Task: estimate the DFT-PBEsol result for LaVBN (P4/nmm).
Answer: net magnetic moment μ 0.1 μB per atom

Q: What does DFT-PBEsol give for MgCuO₂ (P4̄m2)?
A: The net magnetic moment μ is 0.2 μB per atom.

Q: What does DFT-PBEsol give for VAlNAs (P3m1)?
A: The net magnetic moment μ is 0.5 μB per atom.

Q: What does DFT-PBEsol give for VMoSi (F-43m)?
A: The net magnetic moment μ is 0.3 μB per atom.

Task: estimate the DFT-r2SCAN result for ZrNi$_{2}$Ga (Fm-3m, cubic) (in the TiNi$_{2}$Ga lattice).
Answer: net magnetic moment μ 0.0 μB per atom

Task: estimate the LAK result for MgNiSb (F-43m, cubic) (in the MgPdSb lattice).
Answer: net magnetic moment μ 0.0 μB per atom

Task: estimate the DFT (LDA) result for AgNi (P-3m1, trigonal) (remark: doubtful).
Answer: net magnetic moment μ 0.3 μB per atom

Q: What does PW91 give for CoCuAg$_{2}$ (Fm-3m, cubic)?
A: The net magnetic moment μ is 0.4 μB per atom.

Q: What does DFT-PBEsol give for MgRu2 (Fd-3m)?
A: The net magnetic moment μ is 0.3 μB per atom.

Task: estimate the DFT-r2SCAN result for perovskite potassium vanadium trifluoride (Pm-3m, cubic) (remark: not the ground state).
Answer: net magnetic moment μ 0.6 μB per atom

Q: What does DFT (LDA) give for L10 TiGa (in the TiAl lattice)?
A: The net magnetic moment μ is 0.0 μB per atom.

Q: What does DFT (LDA) give for antiperovskite Ni$_{3}$CdC (in the Ni$_{3}$CdN lattice)?
A: The net magnetic moment μ is 0.0 μB per atom.

Task: estimate the WC result for MoAg2 (Immm).
Answer: net magnetic moment μ 0.2 μB per atom

Task: estimate the WC result for AgIr (P4/mmm).
Answer: net magnetic moment μ 0.0 μB per atom

Task: estimate the AM05 result for TiVCN (P3m1, trigonal).
Answer: net magnetic moment μ 0.1 μB per atom

Task: estimate the LAK result for cobalt aluminide (CoAl) (Pm-3m, cubic) (in the IrAl lattice).
Answer: net magnetic moment μ 0.4 μB per atom

Task: estimate the AM05 result for LuNi$_{2}$Sn (Fm-3m, cubic) (in the LuPd$_{2}$Sn lattice).
Answer: net magnetic moment μ 0.0 μB per atom

Task: estimate the SCAN result for AgCo$_{2}$Ge (Fm-3m, cubic) (in the LiCo$_{2}$Ge lattice).
Answer: net magnetic moment μ 0.4 μB per atom

Task: estimate the DFT (LDA) result for CoNiGe$_{2}$ (P4/mmm, tetragonal).
Answer: net magnetic moment μ 0.0 μB per atom

Task: estimate the vdW-DF-C09 result for Ru3Al (Fm-3m).
Answer: net magnetic moment μ 0.3 μB per atom

Task: estimate the DFT-r2SCAN result for C15 CaNi2 (Fd-3m) (on the lattice of YNi2).
Answer: net magnetic moment μ 0.1 μB per atom

Task: estimate the DFT-PBEsol result for A15 V$_{3}$Co (in the V$_{3}$Rh lattice).
Answer: net magnetic moment μ 0.0 μB per atom

Q: What does DFT-PBE give for titanium difluoride (TiF$_{2}$) (Fm-3m, cubic)?
A: The net magnetic moment μ is 0.7 μB per atom.

Task: estimate the DFT-PBE result for titanium dichloride (TiCl$_{2}$) (Fm-3m, cubic).
Answer: net magnetic moment μ 0.7 μB per atom